Calculated properties

compound  space group  case  method  remark  result
TaRu3B  Pm-3m, no. 221  neutral Ru_{i}, periodic cell with 40 atoms  r2SCAN+SOC  -  density of states within about 0.4 eV of the Fermi level 0.383 states/eV per atom
BiTe2Br4  P-1  sheet, 2 layers  r2SCAN+D3(BJ)  -  electron affinity 5.69 eV
MoPd5  -  (10-10) slab, thickness ≈ 8 Å, indexed as {11-20} in the underlying hexagonal cell, Pt substituted for the outermost Pd  hybrid DFT (HSE06)  -  density of states within about 0.2 eV of the Fermi level 0.648 states/eV per atom
CuWS4  C2/c, no. 15  -  r2SCAN+rVV10  -  density of states within about 0.4 eV of the Fermi level 0.485 states/eV per atom
Ba2Ag2S2Se  P-1, no. 2  Te_{S}, substituted fraction x = 1/10  PBEsol+D3  -  theoretical widest gap near the Fermi level 1.087 eV; theoretical gap between filled and empty levels 1.087 eV
BaMg2Bi2(101)  I4/mmm, no. 139  film 13.2 angstroms in thickness  hybrid DFT (HSE06)  -  theoretical smallest direct gap 1.124 eV
Cd5HgS4Se2  P3m1, no. 156  -  rVV10  -  theoretical gap between filled and empty levels 0.164 eV
V4C2PS  P-6m2, no. 187  -  PET-OMAD-S (machine-learned potential)  -  elastic constant C44 176.9 GPa; Poisson's ratio (Hill average) 0.232; longitudinal speed of sound in a polycrystal 8.441 km/s; transverse speed of sound in a polycrystal 4.989 km/s; elastic Debye temperature 744.0 K
ScPt2Zn2Ga2  R-3m, no. 166  neutral Zn_{Sc}, relative to the pure elements, supercell of 28 atoms  r2SCAN+D3(BJ)-ATM+SOC  doubtful: it includes the strain energy of another functional's geometry  formation energy 2.42 eV
Ta4CN(010)  C2/m, no. 12  film 4.6 angstroms in thickness  r2SCAN+D3(BJ)  -  density of states within about 0.2 eV of the Fermi level 0.613 states/eV per atom
Fe5B2  Cmmm  (100) surface, 5.8 Å film  DFT (PBEsol)  -  work function 4.56 eV
FePd2Ni5  I4/mmm  -  HSE12s  doubtful: the cells may be in different spin or electronic states, so their differences needn't come from the stated change  largest spin moment on one atom 3.696 μB
Sr2Ir2GaSi  P4mm, no. 99  As_{Si}, substituted fraction x = 1/4  WC  -  density of states within about 0.4 eV of the Fermi level 0.510 states/eV per atom
InGa3P2As2(010)  Cm, no. 8  film 6.0 angstroms in thickness  HSE06@PBE  -  theoretical smallest direct gap 1.286 eV
W3VS4Te4  P3m1, no. 156  As_{Te} (site 2 of 4), substituted fraction x = 1/16  DFT-LDA  -  density of states within about 0.4 eV of the Fermi level 0.282 states/eV per atom; spin polarisation near the Fermi level -6.76 %; net spin moment of the cell 3.389 μB; largest spin moment on one atom 0.679 μB
AlBiS2  C2/m, no. 12  Pb_{Al}, substituted fraction x = 1/8  OFR2  doubtful: it includes the strain energy of another functional's geometry  substitution energy 3.25 eV